DFT results

| crystal | space group | case | functional | remark | result |
|---|---|---|---|---|---|
| rhombohedral LiNbO3 (11-20) | R3c | 10.3 Å film | vdW-DF-cx | - | ionization energy 6.89 eV |
| Mo2CuNiAl8 | P4/mmm | neutral Cu on the Mo site (CuMo) (next to 8 Al and 2 Cu), 24-atom cell | DFT-r2SCAN | - | electronic density of states near the Fermi level (within about 0.4 eV) 0.324 states/eV per atom |
| InGaAsSb | R3m | (11-20) surface, 8.5 Å film | WC | doubtful: it includes the strain energy of another functional's geometry | specific surface energy 0.38 J m⁻² |
| Al2AsSb (11-20) | R3m | 10.5 Å film | SCAN | - | ionization energy 5.18 eV |